Calculated properties

ordered In0.6Ga0.4N (#44) | r2SCAN | mass density: 6.675 g/cm³ | nearest-neighbor distance averaged over all atoms: 2.015 Å | a: 3.374 Å | b-axis length: 16.93 Å | unit-cell edge length c: 4.824 Å | ⟨d⟩ from the N site to its 4 NNs: 2.080 Å